DFT results

| Crystal | Case | Method | E(ε) − E(0) [meV per atom] | Shear stress σ$_{s}$ [GPa] |
|---|---|---|---|---|
| spinel cadmium aluminate | +3% shear strain between [110] and [001] | BEEF-vdW | 3.132 | 3.056 |